DFT results

When a C atom (bonded to 3 H and Si, and to Hf of the surface) of intact adsorbed SiMe3(NHSiMe3) on monoclinic HfO2 with a fluorinated (001) face carrying bridging fluorine at an areal density of 7.6 nm⁻² (surface coverage 0.95 nm⁻²) is calculated with HSE06 ΔSCF on r2SCAN+rVV10 geometries (remark: not checked against measurements; one of several forms of this termination; the surface is metastable, as it has a lower form), the core-level C 1s binding-energy shift (relative to C bonded to 3 H and Si in gaseous SiMe3(NHSiMe3)) is 0.00 eV.